Task: estimate the r2SCAN result for the Ti-Au-Sn compound TiAuSn (P63mc, #186) (remark: metallic, and in good metals electrons carry most of the heat).
Answer: bulk over shear modulus 2.70, longitudinal sound speed 3.59 km/s, transverse sound speed 1.79 km/s, mean sound speed 2.00 km/s, Debye temperature 221 K and minimum lattice thermal conductivity 0.55 W/(m K)

Task: estimate the r2SCAN result for rubidium silver fluoride (Rb4Ag3F10) (I4/mmm, #139) (remark: metallic, and in good metals electrons carry most of the heat).
Answer: bulk over shear modulus 3.09, longitudinal sound speed 3.96 km/s, transverse sound speed 1.88 km/s, mean sound speed 2.12 km/s, Debye temperature 243 K and minimum lattice thermal conductivity 0.64 W/(m K)

Q: What does r2SCAN give for gold indium antimonide (Au6InSb) (I4/mmm, #139) (remark: metallic, and in good metals electrons carry most of the heat)?
A: The bulk over shear modulus is 5.46, the longitudinal sound speed is 3.04 km/s, the transverse sound speed is 1.17 km/s, the mean sound speed is 1.32 km/s, the Debye temperature is 147 K and the minimum lattice thermal conductivity is 0.41 W/(m K).

Task: estimate the r2SCAN+rVV10 result for CsEr6CI12 (R-3, #148).
Answer: bulk over shear modulus 1.45, longitudinal sound speed 2.65 km/s, transverse sound speed 1.59 km/s, mean sound speed 1.76 km/s, Debye temperature 159 K and minimum lattice thermal conductivity 0.30 W/(m K)

Task: estimate the r2SCAN result for Sc2TeO6 (P321).
Answer: bulk over shear modulus 2.30, longitudinal sound speed 7.37 km/s, transverse sound speed 3.87 km/s, mean sound speed 4.33 km/s, Debye temperature 565 K and minimum lattice thermal conductivity 1.6 W/(m K)

Q: What does r2SCAN give for the Ba-Ru-Ga compound BaRu2Ga3 (Cmcm, #63) (remark: metallic, and in good metals electrons carry most of the heat)?
A: The bulk over shear modulus is 2.96, the longitudinal sound speed is 4.28 km/s, the transverse sound speed is 2.06 km/s, the mean sound speed is 2.32 km/s, the Debye temperature is 256 K and the minimum lattice thermal conductivity is 0.64 W/(m K).

Q: What does r2SCAN+rVV10 give for CsSbCl6 (C2/c)?
A: The bulk over shear modulus is 1.79, the longitudinal sound speed is 2.69 km/s, the transverse sound speed is 1.52 km/s, the mean sound speed is 1.69 km/s, the Debye temperature is 164 K and the minimum lattice thermal conductivity is 0.34 W/(m K).

Task: estimate the r2SCAN result for the La-Zn-In compound La5Zn4In (P4/mmm, #123) (remark: metallic, and in good metals electrons carry most of the heat).
Answer: bulk over shear modulus 2.02, longitudinal sound speed 3.55 km/s, transverse sound speed 1.94 km/s, mean sound speed 2.16 km/s, Debye temperature 214 K and minimum lattice thermal conductivity 0.46 W/(m K)

Q: What does r2SCAN give for scandium indium oxide (Sc9In3O2) (P-3m1, #164) (remark: metallic, and in good metals electrons carry most of the heat)?
A: The bulk over shear modulus is 1.59, the longitudinal sound speed is 5.80 km/s, the transverse sound speed is 3.39 km/s, the mean sound speed is 3.76 km/s, the Debye temperature is 418 K and the minimum lattice thermal conductivity is 0.98 W/(m K).

Task: estimate the r2SCAN result for YNbSi (I4/mmm) (remark: metallic, and in good metals electrons carry most of the heat).
Answer: bulk over shear modulus 2.58, longitudinal sound speed 5.36 km/s, transverse sound speed 2.71 km/s, mean sound speed 3.04 km/s, Debye temperature 329 K and minimum lattice thermal conductivity 0.80 W/(m K)

Q: What does r2SCAN+U give for strontium manganese oxide (Sr16Mn8O29) (P1, #1)?
A: The bulk over shear modulus is 1.66, the longitudinal sound speed is 6.26 km/s, the transverse sound speed is 3.62 km/s, the mean sound speed is 4.01 km/s, the Debye temperature is 498 K and the minimum lattice thermal conductivity is 1.3 W/(m K).

Q: What does r2SCAN give for cadmium aluminum oxide (CdAl4O7) (C2/c, #15)?
A: The bulk over shear modulus is 2.81, the longitudinal sound speed is 7.39 km/s, the transverse sound speed is 3.63 km/s, the mean sound speed is 4.08 km/s, the Debye temperature is 528 K and the minimum lattice thermal conductivity is 1.5 W/(m K).